InNaSe₂ (space group P3̄m1), -3% biaxial strain in the (0001) plane, other dimensions held; DFT (PBEsol) (remark: doubtful); static dielectric constant: 14.8
Ga₂MgSe₂Te₂ (space group C2), +2% biaxial strain in the (100) plane, other dimensions held; r2SCAN meta-GGA; lowest optical phonon at the zone centre (negative if imaginary): 62.52 cm⁻¹; mean electronic relative permittivity: 6.618; long-wavelength refractive index (mean over directions): 2.572
KBa2BiO5 (space group Immm), -1% biaxial strain in the (010) plane; MACE-MPA-0 (machine-learned potential); energy relative to the unstrained cell: 1.835 meV/atom; mean in-plane stress, positive in tension: -1.498 GPa
PbCsCl₃ (space group Pm3̄m), on the lattice of CsYbCl3; PBEsol+SOC; lowest optical phonon at the zone centre (negative if imaginary): -26.30 cm⁻¹